First-principles data

La₂Cu₃ZnAl₄ (P-4m2, No. 115), neutral zinc antisite on the copper site (Zn_Cu) (4-fold site), 30-site supercell, all Δμ = 0 relative to the elemental phases; PET-OMat-S (machine-learned potential); energy of formation -0.29 eV
ordered Ta₀.₁₂₅Nb₀.₈₇₅As₀.₃₇₅P₀.₆₂₅ (C2, No. 5), neutral phosphorus vacancy (V_P) (site 1 of 3), 32-site supercell, all Δμ = 0 relative to the elemental phases; PET-OMAD-S+D3(BJ) (machine-learned potential); energy of formation 4.89 eV